Computed values

| Crystal | Symmetry | Functional | Result | expt. |
|---|---|---|---|---|
| Sc2InGaN4 | P3m1 | PBEsol on HSE06 bands + SOC | 300 K ab-plane hole mobility μh 30.59 cm²/Vs; hole mobility along the c axis at 300 K 0.049 cm²/Vs; hole mobility along the stress direction at 300 K 0.049 cm²/Vs; mean hole mobility transverse to the applied stress at 300 K 30.59 cm²/Vs | - |
| wurtzite CdSe | P63mc | PBEsol on HSE06 bands + SOC | 300 K ab-plane hole mobility μh 40.32 cm²/Vs; hole mobility along the c axis at 300 K 33.28 cm²/Vs; μp (∥ strained plane, avg., 300 K) 36.80 cm²/Vs; μp normal to the strained plane at 300 K 40.32 cm²/Vs | hole mobility 75 cm²/(V s) (hexagonal (α)), hole mobility 50 cm²/(V s) (300 K), hole mobility 75 cm²/(V s) (300 K) |
| InBN2 | P-4m2, #115 | PBEsol on HSE06 bands + SOC | 300 K ab-plane hole mobility μh 83.20 cm²/Vs; hole mobility along the c axis at 300 K 76.34 cm²/Vs; hole mobility along the stress direction at 300 K 76.34 cm²/Vs; mean hole mobility transverse to the applied stress at 300 K 83.20 cm²/Vs | - |
| wurtzite GaN | P6_3mc, #186 | PBEsol on HSE06 bands + SOC | 300 K ab-plane hole mobility μh 67.77 cm²/Vs; hole mobility along the c axis at 300 K 53.64 cm²/Vs; hole mobility along the stress direction at 300 K 67.77 cm²/Vs; mean hole mobility transverse to the applied stress at 300 K 60.70 cm²/Vs | hole mobility 0.001 m²/(V s) (298 K, low field), hole mobility 30 cm²/(V s) (wurtzite, highest value), hole mobility 30 cm²/(V s) (wurtzite, 300 K) |
| MgCdSe2 | P-4m2 | PBEsol on HSE06 bands + SOC | 300 K ab-plane hole mobility μh 30.16 cm²/Vs; hole mobility along the c axis at 300 K 23.27 cm²/Vs; μp (∥ strained plane, avg., 300 K) 30.16 cm²/Vs; μp normal to the strained plane at 300 K 23.27 cm²/Vs | - |
| Si5Ge | I-4m2, #119 | PBEsol on HSE06 bands + SOC | 300 K ab-plane hole mobility μh 970.0 cm²/Vs | - |
| 3R-GaAgO2 | - | PBEsol on HSE06 bands + SOC | 300 K ab-plane hole mobility μh 28.99 cm²/Vs; hole mobility along the c axis at 300 K 26.79 cm²/Vs; hole mobility along the stress direction at 300 K 28.99 cm²/Vs; mean hole mobility transverse to the applied stress at 300 K 27.89 cm²/Vs | - |
| Al2GaScN4 | P3m1, #156 | PBEsol on HSE06 bands + SOC | 300 K ab-plane hole mobility μh 31.72 cm²/Vs; hole mobility along the c axis at 300 K 0.086 cm²/Vs; hole mobility along the stress direction at 300 K 0.086 cm²/Vs; mean hole mobility transverse to the applied stress at 300 K 31.72 cm²/Vs | - |
| MgGeP2 | P-4m2, #115 | PBEsol on HSE06 bands + SOC | 300 K ab-plane hole mobility μh 79.23 cm²/Vs; hole mobility along the c axis at 300 K 40.52 cm²/Vs; hole mobility along the stress direction at 300 K 79.23 cm²/Vs; mean hole mobility transverse to the applied stress at 300 K 59.87 cm²/Vs | - |
| NiAs-type MgSe | P63/mmc | PBEsol on HSE06 bands + SOC | 300 K ab-plane hole mobility μh 24.41 cm²/Vs; hole mobility along the c axis at 300 K 10.37 cm²/Vs; μp (∥ strained plane, avg., 300 K) 24.41 cm²/Vs; μp normal to the strained plane at 300 K 10.37 cm²/Vs | - |
| GaInSSe | R3m, #160 | PBEsol on HSE06 bands + SOC | 300 K ab-plane hole mobility μh 28.02 cm²/Vs; hole mobility along the c axis at 300 K 181.7 cm²/Vs; μp (∥ strained plane, avg., 300 K) 28.02 cm²/Vs; μp normal to the strained plane at 300 K 181.7 cm²/Vs | - |
| InGaN2 | P3m1 | PBEsol on HSE06 bands + SOC | 300 K ab-plane hole mobility μh 57.71 cm²/Vs; hole mobility along the c axis at 300 K 34.46 cm²/Vs; hole mobility along the stress direction at 300 K 34.46 cm²/Vs; mean hole mobility transverse to the applied stress at 300 K 57.71 cm²/Vs | - |
| InAl2P2As | I-4m2 | PBEsol on HSE06 bands + SOC | 300 K ab-plane hole mobility μh 237.6 cm²/Vs; hole mobility along the c axis at 300 K 180.2 cm²/Vs; μp (∥ strained plane, avg., 300 K) 208.9 cm²/Vs; μp normal to the strained plane at 300 K 237.6 cm²/Vs | - |
| GeSi7 | P-4m2, #115 | PBEsol on HSE06 bands + SOC | 300 K ab-plane hole mobility μh 764.5 cm²/Vs; hole mobility along the c axis at 300 K 761.0 cm²/Vs; hole mobility along the stress direction at 300 K 761.0 cm²/Vs; mean hole mobility transverse to the applied stress at 300 K 764.5 cm²/Vs | - |
| Ga2InN3 | P3m1, #156 | PBEsol on HSE06 bands + SOC | 300 K ab-plane hole mobility μh 69.82 cm²/Vs; hole mobility along the c axis at 300 K 12.69 cm²/Vs; μp (∥ strained plane, avg., 300 K) 69.82 cm²/Vs; μp normal to the strained plane at 300 K 12.69 cm²/Vs | - |
| ZnSiN2 | P3m1 | PBEsol on HSE06 bands + SOC | 300 K ab-plane hole mobility μh 40.44 cm²/Vs; hole mobility along the c axis at 300 K 11.57 cm²/Vs; hole mobility along the stress direction at 300 K 40.44 cm²/Vs; mean hole mobility transverse to the applied stress at 300 K 26.00 cm²/Vs | - |